Calculated properties

Formula & Symmetry & System & Functional & Remark & Result \\
\hline
BaSr$_4$N$_2$Se$_2$ & C2/m, no. 12 & fixed BaSr$_4$N$_2$S$_2$ cell & PBEsol0 & - & calculated E$_g$ 2.26 eV \\
Sr$_2$Y$_2$O$_5$ & C2/m, no. 12 & - & PBEsol & - & heat of formation -3.24 eV atom⁻¹ \\
YIn$_2$AlN$_4$ & Pmm2, no. 25 & - & PBEsol & - & heat of formation -0.68 eV atom⁻¹ \\
AuCu$_4$Pd & F$\bar{4}$3m, no. 216 & - & r2SCAN & - & lowest optical phonon frequency at Γ (imaginary shown as negative) 61.88 cm⁻¹ \\
Ag$_2$InScSe$_3$S & P1, no. 1 & - & PBEsol & - & average electron effective mass 0.27 m₀ \\
Mg$_2$SnGeO$_6$ & R3, no. 146 & - & r2SCAN & - & average electron effective mass 0.33 m₀ \\
LiScC & F$\bar{4}$3m, no. 216 & -2% [111] uniaxial strain & HSE06 & - & calculated smallest valence-to-conduction band gap at the same k-point 1.673 eV \\
Ba$_2$ZnO$_2$Br$_2$ & C2/m, no. 12 & - & r2SCAN & without LO-TO splitting & highest phonon wavenumber at q = 0 (without LO–TO splitting) 692 cm⁻¹ \\
Ta2Ru3In & P4/mmm & - & LDA & doubtful: it includes the strain energy of another functional's geometry & heat of formation -0.29 eV atom⁻¹ \\
PtSe$_6$Br$_2$ & P$\bar{1}$, no. 2 & - & r²SCAN+rVV10 & - & V/N 27.0 Å³/atom \\
Mg$_2$CdZnS$_4$ & I$\bar{4}$2m, no. 121 & - & r2SCAN & - & V/N 22.5 Å³/atom \\
PbGe$_3$ & I$\bar{4}$2d, no. 122 & - & r²SCAN+rVV10+SOC & - & heat of formation 0.15 eV atom⁻¹ \\
MnCuPt8 & P4/m & - & MACE-MPA-0 (machine-learned potential) & not the ground state & polycrystalline transverse sound velocity 1.893 km s⁻¹; Debye temperature from elastic constants 256.6 K \\
Sc2GeSb & R-3m & on the lattice of Sc2SnSb & HSE06 & without LO-TO splitting & highest phonon wavenumber at q = 0 (without LO–TO splitting) 218 cm⁻¹ \\
HgGa$_2$S$_2$Se$_2$ & C2, no. 5 & - & r2SCAN & - & shortest Se–neighbor distance in the first coordination shell 2.413 Å; maximum first-shell bond length around selenium 2.655 Å \\
PbSnS2 & R-3m & - & HISS & - & calculated smallest valence-to-conduction band gap at the same k-point 0.327 eV \\
Pd$_2$Cd$_5$Cu & Cmmm, no. 65 & - & r2SCAN & - & heat of formation -0.21 eV atom⁻¹ \\
CuAg2Al3O6 & C2/m & - & LDA & - & V/N 10.3 Å³/atom \\
delta-gallium monoselenide & P6$_3$mc, no. 186 & +2% [1$\bar{1}$00] uniaxial strain & rVV10 & - & lowest optical phonon frequency at Γ (imaginary shown as negative) 11.88 cm⁻¹ \\
Rb$_2$AgAuS$_2$ & P$\bar{6}$m2, no. 187 & - & PET-MAD-S 1.6+D3(BJ) (machine-learned potential) & - & elastic stiffness c44 18.11 GPa; ν$_{VRH}$ 0.283; v$_L$ (polycrystal) 3.423 km s⁻¹; polycrystalline transverse sound velocity 1.884 km s⁻¹; Debye temperature from elastic constants 210.5 K \\
ZnAg₂GeS₄ & Pc, monoclinic & - & PBEsol & - & V/N 20.9 Å³/atom \\
AgAlSiSe$_4$ & I$\bar{4}$, no. 82 & - & r2SCAN & - & calculated E$_g$ 2.53 eV \\
Ag$_4$Ni & C2/m, no. 12 & - & PBEsol+DMFT & - & largest paramagnetic-state d-shell local moment at long times 0.468 Bohr magnetons; largest unscreened (instantaneous) d-shell local moment 1.022 Bohr magnetons; quasiparticle mass enhancement factor m*/m$_b$ 2.331 \\
HgZn$_4$SSe$_4$ & I$\bar{4}$m2, no. 119 & - & LDA & - & average electron effective mass 0.05 m₀ \\
Cd$_2$GeSiAs$_2$P$_2$ & C2, no. 5 & - & PET-OMAD-S (machine-learned potential) & - & heat of formation -0.11 eV atom⁻¹ \\
MgYNO & P4/mmm, no. 123 & - & PBEsol & - & V/N 12.5 Å³/atom \\
rhodium bromide & C2/m, no. 12 & - & HSE06 & - & calculated E$_g$ 2.51 eV \\
BaCa2ZnO4 & Cmmm & - & MACE-MPA-0 (machine-learned potential) & - & V/N 15.1 Å³/atom \\
Cd$_2$Hg$_2$SSe$_3$ & Pm, no. 6 & - & r2SCAN & - & heat of formation -0.50 eV atom⁻¹ \\
Sr$_2$ZnCdO$_2$S$_2$ & Cm, no. 8 & - & r2SCAN & - & average electron effective mass 0.29 m₀ \\
Mg$_2$HfTiAg$_8$ & Immm, no. 71 & - & PET-OMAD-S (machine-learned potential) & - & heat of formation -0.12 eV atom⁻¹ \\
La$_2$CuC & Immm, no. 71 & - & PBEsol & - & V/N 24.2 Å³/atom \\